Calculated properties

crystal; functional; remark; substitutional yttrium energy relative to the most stable yttrium state there [eV]; energy of the Y–vacancy complex on Ir sites above the most stable Y configuration there [eV]
Y diffusion along the Σ11 (113)[1-10] symmetric tilt grain boundary in fcc Ir; RPBE; the same calculation in r2SCAN missed its lab check; 0.46; 0.00